Calculated properties

When tetragonal AgIn2AsSe2 (space group I-4m2) is calculated with HISS+SOC, the calculated smallest direct gap is 0.796 eV. When tetragonal Pt8Pd (110) (space group I4/mmm) (thickness t = 17.6 Å) is calculated with r2SCAN, the mean distance to the nearest neighbour is 2.756 Å, the distance between the film's outermost nuclei is 15.61 Å and the shortest distance between two atoms is 2.734 Å. When Hf4MoPd (space group P4/mmm) is calculated with r2SCAN+D3(BJ), the volume is 19 Å³ per atom. When tetragonal TaCo4Al3 (100) (space group I4/mmm) (thickness t = 6.1 Å) is calculated with r2SCAN+rVV10, the density of states within about 0.2 eV of the Fermi level is 0.414 states/eV per atom, the spin polarisation near the Fermi level is -25.27 % and the largest spin moment on one atom is 1.112 μB.